α-AlF3(01-12) at its sixfold site, ligand transfer F* + AlCl(CH3)2 → CH3* + AlFCl(CH3), which hands CH3 to a top Al atom (originally bonded to 6 F; already with 1 CH3 in place of as many F), 1.92 nm² cell by r2SCAN+rVV10 (remark: this method missed its lab check on barriers; a lower path may exist) → ΔE‡ relative to the adsorbed state 2.19 eV, E_TS relative to the separated reactants 0.01 eV, E_a,rev (from the adsorbed products) 0.54 eV
shorted capacitor of tetragonal (P4mm) PbTiO3 (001) between Ru(0001) electrodes, 11 cation planes thick, ending in TiO2, hcp Ru strained to fit the film, abrupt single-domain model by PBEsol with a finer k-mesh on r2SCAN+rVV10 geometries (remark: the same calculation in r2SCAN+rVV10 missed its lab check; a band edge is near the Fermi level in r2SCAN+rVV10, so carriers may spill into the film; electrons in the film probably pin an interface's barrier; includes any change in the interface's bonding) → ΔΦ_B for electrons (P away from electrode − P toward electrode) 0.12 eV